Computed values

La2Ir3ZnGe4 [C222, No. 21], neutral Ir vacancy (V_Ir) (5-fold site), 30-atom cell | r2SCAN+SOC | mean density of states in a window of roughly ±0.4 eV centred on EF 0.504 states/eV per atom